When interstitial O in Na4PbO4 [P-1] is calculated with r2SCAN with HSE06 band edges, the unpaired electron count at charge +1 is 1, the unpaired electron count at charge 0 is 0.00 and the unpaired electron count at charge -1 is 1.